Computed values

## H3PO4-mediated Al–N bond scission in the AlN model cluster Al(OH)2(H2O)-NHAl(OH)2(H2O) in water, 3 further explicit waters, etchant at 1 mol/L, a path on which the metal first binds the new group
B3LYP-D4/C-PCM results
remark: this method missed its lab check; the metal has fewer neighbors than in many solids, so may react far more easily than its film; the metal may hold too few waters; ωB97M-V's barriers on metals are below measured ones; forms with a further bridge, which can be much lower, were left out
Gibbs energy rise at 25 °C (between the two points that set ωB97M-V's barrier): 48.3 kJ/mol

## pristine (110) face of NiAl, ordered monolayer of the thiol C2H6S (R-SH → RS* + ½ H2, R = ethyl), 4.33 molecules per nm², 1 per cell
optB88-vdW on rev-vdW-DF2 geometries results
remark: this kind of calculation missed its lab check; such changes were mostly too negative; noisy by about 0.05 eV
change in work function on coating: -1.18 eV

## O diffusion along the Σ7 (321)[-111] symmetric tilt grain boundary in bcc Mo
GGA-PBEsol results
remark: the same calculation in r2SCAN missed its lab check; the path in the bulk is nearly flat, and its top is unsure
activation energy in the easiest direction minus the bulk's: 0.41 eV
activation energy in the easiest direction minus the bulk's, plus the segregation energy: -1.95 eV

## SiO2 on polar 4H-SiC surfaces, Si atom (bonded to 3 O at 1.64 to 1.66 Å and 1 Si at 2.49 Å; 1.3 Å from the defect's centre; 4.6 Å into the amorphous SiO2 from the interface at the C face (000-1) of 4H-SiC) at an O vacancy (charge 0; 4.3 Å into the amorphous SiO2 from the interface at the C face (000-1) of 4H-SiC) in a stack
r2SCAN ΔSCF on HSE06 geometries results
remark: atoms' shifts narrowly missed their lab check; one small model of the interface; the frozen core made Si's shifts 12% too large in test molecules; includes this model's interface dipole
core-level Si 2p binding-energy shift (relative to the mean line inside the 4H-SiC without the defect): 1.79 eV

## Si(110) surface with each topmost Si atom bonded to one H atom, etch step (*Si)(*SiH)2Si(OH) + H2O(g) + NH3(g) → (*SiH)2Si(OH)2 + *SiH + NH3(g) (H2O breaking the Si-Si back bond, with NH3 as the proton's relay), 1.25 nm² cell
RPBE//r2SCAN+rVV10 results
remark: r2SCAN+rVV10 missed its lab check on barriers; a higher saddle may lie on the way; the saddle covers only a later part of the step
activation barrier (from the adsorbed state): 1.97 eV
transition-state energy (relative to the separated reactants): 1.58 eV

## ZrSiO4 [I41/amd], P on Si's site next to interstitial H, charge -2, C1 symmetry
HSE06 at r2SCAN's lattice results
remark: the structure may be metastable in r2SCAN
bond length H-P (at the defect): 1.379 Å

## InAl3As4 [P-43m, no. 215], Ru(i) center, an ordered alloy
HSE results
remark: a lower state may be missing; this method missed its lab check on levels
emission width at 300 K (electron capture at charge +1): 0.26 eV

## ligand-exchange pathway from Ti(CH3)Cl3 + AlH(CH3)2 to TiHCl3 + Al(CH3)3 in the gas phase
transition-state theory with Eckart tunneling on CCSD(T)//ωB97X-D3(BJ) results
remark: not checked against measurements; overstated, as the saddle lies below the reactants; its basis overbinds saddles with such heavy atoms, so the barrier is probably too low
log10 of the rate constant in cm³ molecule⁻¹ s⁻¹ (100 °C, high-pressure limit): -15.0
log10 of the rate constant in cm³ molecule⁻¹ s⁻¹ (200 °C, high-pressure limit): -15.1
log10 of the rate constant in cm³ molecule⁻¹ s⁻¹ (300 °C, high-pressure limit): -15.1
log10 of the rate constant in cm³ molecule⁻¹ s⁻¹ (400 °C, high-pressure limit): -15.2